DFT results

Compound & Symmetry & Theory & Mean Ra Bader volume [Å^3] & Mean P Bader volume [Å^3] & Mean I Bader volume [Å^3] \\
\hline
rhombohedral Ra$_{2}$PI & R$\bar{3}$m, No. 166 & r2SCAN+rVV10 & 35.4 & 46.1 & 57.4 \\